{"formula": "Ag atom dissolved interstitially in amorphous Zn₂SiO₄", "case": "+1 charge state, average over supercells", "xc": "RPA on r2SCAN's orbitals", "remark": "not checked against measurements; a learned potential made the glass; from 1 of 2 cells", "r2SCAN-referenced change in the barrier to diffuse 10 Å away from the lowest site [eV]": 0.23}
{"formula": "Ti₄₅Si₃₀C₂₅ (amorphous)", "case": "generated by the melt-quench method, ionic motion neglected", "xc": "LDA + Kubo-Greenwood on PBEsol geometries", "remark": "the same calculation in r2SCAN missed its lab check on glasses; some light atoms bonded to each other; a learned potential made the glass", "ρ_res [μΩ·cm]": 200}
{"formula": "ScAl", "sg": "#221", "case": "vacancy-assisted tungsten migration, Al-substitutional, in a pair with V_Al, rich limits at Δμi = 0 or zero vacancy formation energy, whichever is reached first, without other compounds", "xc": "r²SCAN", "remark": "this method missed its lab check; the whole cell distorts, so it may depend on the cell's size; an upper bound; diffusion in real samples may be far faster", "activation energy of diffusion with equilibrium vacancies, Sc-rich [eV]": 3.56, "activation energy of diffusion with equilibrium vacancies, Al-rich [eV]": 4.54}
{"formula": "a-InGaO (In:Ga = 1:5)", "case": "Ga atom (with a share of the trapped electrons; neighbours O at 1.91, 1.94 and 1.95 Å; nearest metal Ga at 2.43 Å; 1.55 Å from the defect) at an O vacancy with one H 2.9 Å away (charge -1; as H on metal; the missing O was bonded to 4 Ga; the metals nearest to the vacant site are Ga at 1.4 Å, Ga at 1.5 Å, Ga at 2.4 Å, Ga at 3.5 Å and Ga at 3.8 Å)", "xc": "r2SCAN ΔSCF", "remark": "not checked against measurements; a learned potential made the glass; metals trap two of the electrons, and in HSE06 such forms are almost never as stable as charge +1; without the cell's charged background, about 0.2 eV higher per unit of positive charge", "gallium 2p core-level binding energy minus its mean value in the film without defects [eV]": -0.31}
{"formula": "a-GaZnO (Ga:Zn = 1:2)", "case": "Zn atom (with a share of the trapped electrons; neighbours O at 1.88 and 2.01 Å; nearest metal Ga at 2.34 Å; 1.53 Å from the defect) at an O vacancy (charge 0; the missing O was bonded to 2 Ga and 1 Zn; nearest metals Zn at 1.5 Å, Ga at 1.9 Å, Ga at 2.4 Å, Ga at 2.9 Å and Zn at 3.2 Å)", "xc": "r²SCAN", "remark": "such values missed their lab check; a learned potential made the glass; includes a lasting rearrangement of the glass", "⁶⁷Zn quadrupole coupling constant (C_Q) [MHz]": 48.0, "asymmetry parameter of the nuclear quadrupole interaction": 0.34}
{"formula": "tetragonal (P42/nmc) HfO2 with La on 6.25% of the cation sites and compensating vacancies on 1.56% of the O sites, with the dopants filling adjacent cation planes in turn, normal to the polar phase's b axis", "case": "stress-free, Hf30La2O63 cell", "xc": "r2SCAN+rVV10", "remark": "this method missed its lab check; the tetragonal cell is distorted, and is tetragonal only on average", "energy difference from the polar Pca2_1 phase, E − E(Pca2_1) [meV per formula unit]": 30.1}
{"formula": "a-InGaO (In:Ga = 3:1)", "case": "In atom (bonded to 5 O at 2.09 to 2.22 Å) (the higher in coupling of 2 such), quenched sample no. 6, free of defects", "xc": "LAK on r2SCAN geometries", "remark": "such values missed their lab check, which had only other elements; a learned potential made the glass", "C_Q (e²qQ/h) of ¹¹⁵In [MHz]": 196}
{"formula": "amorphous In-Ga-Zn oxide (In:Ga:Zn = 1:3:2)", "case": "O atom (bonded to 1 In, 1 Ga and 1 Zn; 3.55 Å from the defect) at an O vacancy holding one H (charge -1; as H on metal; the missing O was bonded to 2 Ga and 2 Zn; nearest metals Ga at 1.8 Å, Zn at 2.2 Å, Ga at 2.4 Å, Zn at 3.3 Å and Ga at 3.6 Å)", "xc": "HSE06 on r2SCAN geometries", "remark": "such values missed their lab check; a learned potential made the glass; metals trap two of the electrons, and in HSE06 such forms are almost never as stable as charge +1", "¹⁷O quadrupole coupling constant (C_Q) [MHz]": 6.76}
{"formula": "hydroxylated α-Al₂O₃ (0001) with a bridging OH density of 15.3 nm⁻²", "case": "reaction O-H* + Ta(NtBu)(NMe2)3 → O-Ta(NtBu)(NMe2)2* + HNMe2 (first ligand exchange), calculated in a cell of 1.37 square nanometers", "xc": "RPBE//r2SCAN+rVV10", "remark": "r2SCAN+rVV10 missed its lab check on barriers; a lower path may exist; includes a rearrangement after desorption", "overall energy barrier including desorption (largest rise from any state to a subsequent one) [eV]": 1.98}
{"formula": "one Ru atom coadsorbed with 0.25 monolayer of I on Cu(111)", "xc": "transition-state theory on RPBE with r2SCAN+rVV10's prefactor", "remark": "not checked against measurements; the adatom is metastable, as it's lower once it enters or rearranges the surface; functionals disagree on its spin; the added element's arrangement is assumed; only a scale, as the barrier is under 3 kT", "site-to-site jump frequency per path along the easiest direction at 250 °C [s⁻¹]": 3.4e+11}
{"formula": "Mo", "sg": "#229", "case": "ordered alloy with calcium at a site fraction x = 1/16 on the molybdenum sublattice, neutral Mo₁₅Ca supercell, space group Pm-3m, uniaxial tension along [100], transverse stresses relaxed", "xc": "r²SCAN", "strain energy at 15% tensile strain [meV per atom]": 251.4}
{"formula": "TaSi2", "sg": "P6222", "case": "La migration by the vacancy mechanism, on Si's site, paired with a vacancy of Si, rich limits set by the pure elements or spontaneous vacancies, ignoring other compounds", "xc": "r²SCAN", "remark": "this method missed its lab check; diffusion in real samples may be far faster", "activation energy of diffusion with equilibrium vacancies, Ta-rich [eV]": 1.20, "activation energy of diffusion with equilibrium vacancies, Si-rich [eV]": 1.89}
{"formula": "gaseous Ti(tBu)(OMe)3", "case": "name: (tert-butyl)trimethoxotitanium", "xc": "binary-encounter-Bethe (BEB) theory on G0W0 levels//ωB97X-D3(BJ)", "remark": "not checked against measurements", "total electron impact ionisation cross-section at 10 eV [Å²]": 0.309, "total electron impact ionisation cross-section at 12 eV [Å²]": 1.37, "total electron impact ionisation cross-section at 15 eV [Å²]": 4.23, "total electron impact ionisation cross-section at 20 eV [Å²]": 11.1, "total electron impact ionisation cross-section at 30 eV [Å²]": 20.9, "total electron impact ionisation cross-section at 50 eV [Å²]": 29.1}
{"formula": "reaction Ti(N(CH3)2)2Cl2* → Ti(N(CH3)2)2Cl* + Cl* on Si-terminated C54-TiSi2(111) precovered with 8.8 Cl per nm²", "case": "1.36 nm² of surface per periodic cell", "xc": "harmonic transition-state theory on rev-vdW-DF2", "remark": "this method missed its lab check on clean surfaces' barriers; the surface itself rearranges; the layer rearranges into a lower form than its reference; the barrier may be too high, as the path starts above the reactants' lowest state; the saddle has no imaginary mode on a rigid slab; counts from the reactant's rearranged layer; the top may be too high, as its layer is in a higher form than the reactant's; the search may have missed a lower arrangement of the layer; may include a further rebuilding of the surface; may be too fast, as any rise to the separated fragments isn't counted", "base-10 logarithm of the forward reaction rate constant in s⁻¹ at 200 °C": -8.4, "base-10 logarithm of the forward reaction rate constant in s⁻¹ at 300 °C": -5.1, "base-10 logarithm of the forward reaction rate constant in s⁻¹ at 400 °C": -2.7}
{"formula": "Ge", "case": "complex formed by a substitutional phosphorus impurity and a monovacancy, minimum-energy configuration at every charge state", "xc": "r²SCAN", "remark": "the spin is unsure", "lowest principal value of the defect elastic dipole, q = -1, Fermi energy at the valence-band maximum (expansion positive) [eV]": -13.0, "middle eigenvalue of the elastic dipole tensor, charge state -1, EF at the valence band maximum (positive for lattice expansion) [eV]": -13.0, "maximum eigenvalue of the elastic dipole tensor Pij for q = -1 and EF = E_VBM (positive = expansive) [eV]": -1.0}
{"formula": "Pt", "sg": "Fm-3m", "case": "in shear on (110) along [1-10], other stresses relaxed", "xc": "r²SCAN", "remark": "a lower, probably false magnetic state was set aside", "linear-elastic shear modulus [GPa]": 43}
{"formula": "otherwise H-covered C(001)-2×1 (diamond)", "case": "reaction SiH3* → SiH2* + H* (decomposition of an adsorbed fragment; the group's H moves to a surface C atom that is bonded to its site) at the two atoms of one dimer (C-SiH3 and bare C), cell cross-section 1.01 nm² parallel to the surface", "xc": "ωB97M-V//r2SCAN+rVV10", "remark": "r2SCAN+rVV10 missed its lab check on barriers", "activation energy barrier (Ea) [eV]": 1.08, "reverse barrier height Eb,rev [eV]": 1.65}
{"formula": "Ta", "sg": "#229", "case": "random substitution of tantalum by niobium, c = 25.0/100 per lattice site", "xc": "r2SCAN on PBEsol geometries", "DOS at EF [states/(eV atom)]": 1.2}
{"formula": "BaTiO₃", "sg": "#99", "case": "brittle cleavage parallel to the (001) crystallographic plane, tetragonal perovskite, cut across a 1.97 Å interlayer spacing, O outermost on one fracture surface and Ba on the other", "xc": "r²SCAN", "remark": "in r2SCAN the structure is unstable, or nearly so, even before it's strained; on a k-mesh that may miss the band edges", "theoretical bandgap at a rigid opening displacement of 1.4 Å [eV]": 0.12, "theoretical bandgap at a rigid opening displacement of 1.9 Å [eV]": 0.00, "theoretical bandgap at a rigid opening displacement of 2.6 Å [eV]": 0.00, "theoretical bandgap at a rigid opening displacement of 3.6 Å [eV]": 0.00}
{"formula": "the reaction 5 Ti(CH3CH(CH3)O)4(g) + 3 SiCl4(g) → Ti5Si3(s) + 20 CH3C(CH3)O(g) + 4 H2(g) + 12 HCl(g)", "xc": "optB88-vdW//rev-vdW-DF2", "remark": "this method missed its lab check, putting depositions too far uphill", "ΔEel for the reaction [eV]": 40.72, "ΔrG at 200 °C, pi = 1 bar for every gas [eV]": 16.06, "ΔrG at 300 °C, pi = 1 bar for every gas [eV]": 11.64, "ΔrG at 400 °C, pi = 1 bar for every gas [eV]": 7.24}
{"formula": "gas-phase ligand exchange Rh(Me-amd)(CO)2 + AlCl3 → RhCl(CO)2 + Al(Me-amd)Cl2", "case": "Me-amd: N,N'-dimethylacetamidinate", "xc": "ωB97X-D3(BJ)", "relative entropy ΔS of the singlet TS in step 2 of 2 at 298 K and 1 bar (separated reactants as zero) [J/(mol K)]": -201.9, "ΔZPVE (TS minus isolated reactants, singlet PES, step 2 of 2) [kJ mol⁻¹]": 8.2}
{"formula": "amorphous In-Ga-Zn-O (In:Ga:Zn = 1:3:6)", "case": "Zn atom (neighbours O at 1.93, 2.01 and 2.04 Å; H at 1.64 Å; nearest metal Zn at 2.92 Å; 1.64 Å from the defect) at an O vacancy holding two H (charge +2; as one H on metal and a hydroxyl; the missing O was bonded to 4 Zn; nearest metals Zn at 1.8 Å, Zn at 2.1 Å, Zn at 2.7 Å, Zn at 2.9 Å and Ga at 3.5 Å)", "xc": "LAK ΔSCF on r2SCAN geometries", "remark": "not checked against measurements; a learned potential made the glass; without the cell's charged background, about 0.2 eV higher per unit of positive charge", "zinc 2p core-level binding energy minus its mean value in the film without defects [eV]": 0.32}
{"formula": "a Ga vacancy near the interface of Al2SiO5 on GaN(0001)", "case": "4.1 Å into the GaN from interface 2, the N face, (000-1), of GaN against Al2SiO5, at a site bonded to 4 N", "xc": "HISS", "remark": "one site in one model; the defect moves or rebonds away from this site; not converged with the cell's size; the same calculation in HSE06 missed its lab check", "effective U for charge state +2 [eV]": 0.00, "effective U for charge state +1 [eV]": 0.14}
{"formula": "amorphous In-Ga-Zn oxide (In:Ga:Zn = 4:2:3)", "case": "O atom (bonded to 1 In, 1 Ga and 2 Zn; 3.23 Å from the defect) at an O vacancy (charge 0; the missing O was bonded to 2 In and 2 Zn; nearest metals Zn at 1.8 Å, In at 1.9 Å, Zn at 2.1 Å, In at 2.4 Å and Ga at 3.4 Å)", "xc": "r²SCAN", "remark": "such values missed their lab check; a learned potential made the glass", "¹⁷O quadrupole coupling constant (C_Q) [MHz]": -2.16, "asymmetry parameter of the nuclear quadrupole interaction": 0.40}
{"formula": "P", "sg": "#64", "case": "A17 type, a < c < b, [100] tensile loading with all other stress components relaxed", "xc": "optB88-vdW", "tensile Cauchy stress σ at a strain of 1% [GPa]": 1.41, "tensile Cauchy stress σ at a strain of 2.5% [GPa]": 3.28, "tensile Cauchy stress σ at a strain of 5% [GPa]": 5.72, "tensile Cauchy stress σ at a strain of 7.5% [GPa]": 7.51, "tensile Cauchy stress σ at a strain of 10% [GPa]": 9.17, "tensile Cauchy stress σ at a strain of 12.5% [GPa]": 10.8}
{"formula": "bilayer of GaSe-type GaInS2 (S-Ga-In-S from the bottom) on SnSe2 in AbC BccB stacking", "case": "site order bottom to top, uppercase = anion, coherently strained layers", "xc": "rev-vdW-DF2 with spin-orbit coupling", "remark": "not checked against measurements", "valence band edge Ev at the zone centre relative to the vacuum above the top surface [eV]": -6.180, "fraction of the VBM probability density in layer 1 from the bottom [%]": 100, "fraction of the VBM probability density in layer 2 from the bottom [%]": 0.00, "E_CBM at M w.r.t. the vacuum above the top surface [eV]": -5.638, "contribution of layer 1 from the bottom to the conduction band minimum [%]": 96, "contribution of layer 2 from the bottom to the conduction band minimum [%]": 4}
{"formula": "a (111) superlattice of perovskite BaTiO3 and CaTiO3", "case": "2 and 2 cation planes in turn, stress-free, space group R3", "xc": "r2SCAN+rVV10", "remark": "not checked against measurements", "maximum oxygen offset with respect to its site in the ideal structure [Å]": 0.33}
{"formula": "cation-codoped polar orthorhombic HfO₂ containing Y (6.25% of cation sites) and Ta (6.25% of cation sites)", "case": "(001)-oriented film at -2% epitaxial strain, biaxial, one Hf₂₈Y₂Ta₂O₆₄ special quasirandom structure, uniform switching through the t-phase", "xc": "r2SCAN+rVV10", "volume per cation at the transition state [Å^3]": 32.44, "theoretical electronic band gap (at the transition state) [eV]": 4.34}
{"formula": "Rh atom dissolved interstitially in amorphous GeSe₂", "case": "average of the lowest-energy sites of the cells", "xc": "r2SCAN+rVV10 on r2SCAN geometries", "remark": "not checked against measurements; a learned potential made the glass; the guest binds to a flaw of the glass in some cells; a charge between them is left out, as it didn't stay on the guest; inside a band", "charge-state transition level (+3/+1) referenced to the VBM [eV]": -0.82}
{"formula": "4H-SiC", "case": "complex formed by carbon-site nitrogen and a silicon-on-carbon antisite defect, 4H polytype, charge +1, on the C site with 4 Si at 1.89 Å and the C site with 4 Si at 1.88 to 1.90 Å, atom: Si with 4 Si at 2.14 to 2.16 Å, part of the defect", "xc": "HSE06 ΔSCF on r2SCAN geometries", "remark": "such values missed their lab check; the frozen core may make Si's shifts 10 to 20% too large", "Si 2p XPS chemical shift vs. the mean of all silicon sites in the defect-free crystal [eV]": -2.64}
{"formula": "Si(100)-(2×1):H with one H per dimer atom", "case": "etch step H2O2(g) → H2O (near the surface, with no covalent bond to it) + O (on the site's neighbour Si and the site's own Si), with the surface's Si-Si (the named bond) parted (the first reaction of H2O2 near the Si-Si back bond of (*Si)2(*SiH)Si(OH)), computational cell spanning 1.18 nm² in the surface plane", "xc": "r2SCAN+rVV10", "remark": "its k-points omit Γ, so the gap may be too wide", "theoretical electronic band gap of the thin slab prior to the step, with surface states included [eV]": 1.66, "theoretical band gap of the thin slab at the transition state, including surface states [eV]": 0.87, "theoretical electronic band gap of the product-adsorbed thin slab, with surface states included [eV]": 1.85}
{"formula": "SiH₃SiH₂SiH₂ on Ni/Si-terminated NiSi(111) in the presence of preadsorbed PF₃ (2.6 × 10¹⁴ cm⁻²)", "case": "1.16 nm² of surface per periodic cell", "xc": "r2SCAN+rVV10//rev-vdW-DF2", "remark": "the same calculation in rev-vdW-DF2 missed its lab check on clean surfaces", "energy of formation from SiH₄(g) and H₂(g) [eV]": -0.92, "change in E_ads with respect to the pristine surface (positive = less strongly bound) [eV]": 0.25}